With GGA-PBEsol, we obtain for U2Co2Al(100) (P4/mbm) (3.5 Å thick film) a magnetization M of 0.31 Bohr magnetons per atom.